Computed values

crystal  symmetry  case  theory  remark  result
InCuAgPd2  R3m  -  r2SCAN  -  average DOS within approximately ±0.2 eV of the Fermi level 0.400 states/eV per atom
Pd2Ta (001)  I4/mmm  8.4 Å film  HSE06  -  average DOS within approximately ±0.2 eV of the Fermi level 0.736 states/eV per atom
ordered YP0.8Sb0.2  R-3m  -  BEEF-vdW  -  average DOS within approximately ±0.2 eV of the Fermi level 0.157 states/eV per atom
Ba3Ag2Sn2  -  (001) film, about 8 Å thick (on the ordered crystal's own axes), with Pb for the outermost Sn  rMS-RPBEl  -  average DOS within approximately ±0.2 eV of the Fermi level 0.978 states/eV per atom
Ni9Pt2Mn  -  slab model of the (0001) surface, about 12 Å thick ({111} on the underlying cubic axes), with Pd for the outermost Ni  HSE06  doubtful  average DOS within approximately ±0.2 eV of the Fermi level 0.253 states/eV per atom
SnPt8  I4/mmm  -  PBEsol  -  average DOS within approximately ±0.2 eV of the Fermi level 0.979 states/eV per atom
Al2ZnAu2 (010)  Pmmn  6.5 Å film  SOGGA  doubtful  average DOS within approximately ±0.2 eV of the Fermi level 0.245 states/eV per atom
SrBaGe3 (001)  Cmcm  8.4 Å film  SG4  -  average DOS within approximately ±0.2 eV of the Fermi level 0.448 states/eV per atom
AlPtCa  -  slab model of the (100) surface, about 7 Å thick, with Ga for the outermost Al  r2SCAN  -  average DOS within approximately ±0.2 eV of the Fermi level 0.392 states/eV per atom
quaternary Heusler SnCoRhMn (110)  F-43m  8.6 Å film  LDA  -  average DOS within approximately ±0.2 eV of the Fermi level 0.729 states/eV per atom; spin polarisation near the Fermi level 14.35 %; maximum site-projected spin moment 3.821 μ_B
AgNiCo2 (100)  I4/mmm  7.1 Å film  PBEsol  -  average DOS within approximately ±0.2 eV of the Fermi level 1.304 states/eV per atom; spin polarisation near the Fermi level -73.08 %; maximum site-projected spin moment 1.900 μ_B
Nb10Ta (001)  C2/m  14.1 Å film  r2SCAN  -  average DOS within approximately ±0.2 eV of the Fermi level 1.090 states/eV per atom
Al2Mo2Ti  -  slab model of the (100) surface, about 10 Å thick (on the ordered crystal's own axes), with Pt for the outermost Al  BEEF-vdW  -  average DOS within approximately ±0.2 eV of the Fermi level 0.963 states/eV per atom
Ga2Y4N (001)  I4/mmm  14.8 Å film  LDA  -  average DOS within approximately ±0.2 eV of the Fermi level 0.507 states/eV per atom
InNi2Mg (10-10)  P6_3/mmc  11.1 Å film  PBEsol  -  average DOS within approximately ±0.2 eV of the Fermi level 0.710 states/eV per atom
Ga2Au2Y (100)  I4/mmm  7.9 Å film  r2SCAN+SOC  -  average DOS within approximately ±0.2 eV of the Fermi level 0.538 states/eV per atom